First-principles data

When Al15Ga6Si2P19 [P1] (dopants on mutually distant sites) is calculated with LDA (remark: doubtful), the net spin magnetisation per cell is 0.004 Bohr magnetons.
We ran r2SCAN+rVV10 on H substituting for O in ZrGeO4 [I41/amd] (1 in 24) and found that its net spin magnetisation per cell is 1 Bohr magnetons and its max. atomic spin moment ms is 0.128 Bohr magnetons.
When the neutral gallium vacancy (V(Ga)) (site 4 of 5) in Ga5In3N8 [Pm] (32-site supercell) is calculated with PBEsol+D3 (remark: doubtful: the moment doesn't fit the electron count, so bands are partly filled on this k-mesh), the net spin magnetisation per cell is 2.739 Bohr magnetons and the max. atomic spin moment ms is 0.621 Bohr magnetons.
When bromine substituting for oxygen (Br(O)) (4-fold site) in fergusonite NbYO4 (site fraction 1/16) is calculated with LDA, the net spin magnetisation per cell is 1 Bohr magnetons and the max. atomic spin moment ms is 0.507 Bohr magnetons.
When the neutral oxygen vacancy (V(O)) (site 1 of 5) in OsBa2HO6 [Cm] (30-site supercell) is calculated with r2SCAN (remark: not the ground state), the net spin magnetisation per cell is 3 Bohr magnetons and the max. atomic spin moment ms is 0.435 Bohr magnetons.
We ran r2SCAN on palladium substituting for molybdenum (Pd(Mo)) in wolframite-type MoNiO4 (site fraction 1/4) and found that its net spin magnetisation per cell is 6 Bohr magnetons and its max. atomic spin moment ms is 1.390 Bohr magnetons.
When a neutral chlorine self-interstitial (Cl(i)) in CrCdTlCl6 [P312] (27-site supercell) is calculated with GAM, the net spin magnetisation per cell is 8 Bohr magnetons and the max. atomic spin moment ms is 3.048 Bohr magnetons.
When lutetium substituting for terbium (Lu(Tb)) in Tb2Ba3O5Cl2 [I4/mmm] (site fraction 1/4) is calculated with HSE06, the net spin magnetisation per cell is 18 Bohr magnetons and the max. atomic spin moment ms is 5.876 Bohr magnetons.
When a neutral sulfur-on-phosphorus antisite (S(P)) in CoPS [Pmn21] (24-site supercell) is calculated with r2SCAN+rVV10, the net spin magnetisation per cell is 0.953 Bohr magnetons and the max. atomic spin moment ms is 0.426 Bohr magnetons.
When the neutral arsenic vacancy (V(As)) (site 3 of 6) in AlIn5As6 [Pm] (24-site supercell) is calculated with r2SCAN+D3(BJ)-ATM (remark: doubtful), the net spin magnetisation per cell is 0.419 Bohr magnetons and the max. atomic spin moment ms is 0.048 Bohr magnetons.
When silver substituting for sodium (Ag(Na)) in TaSmNaKO5 [P4/nmm] (site fraction 1/4) is calculated with r2SCAN+SOC, the net spin magnetisation per cell is 19.92 Bohr magnetons, the max. atomic spin moment ms is 4.800 Bohr magnetons and the max. abs. orbital moment on a single atom is 0.580 Bohr magnetons.
We ran mTASK on a neutral lead self-interstitial (Pb(i)) in Cr2PbK2O8 [R-3m] (26-site supercell) and found that its net spin magnetisation per cell is 2 Bohr magnetons and its max. atomic spin moment ms is 1.110 Bohr magnetons.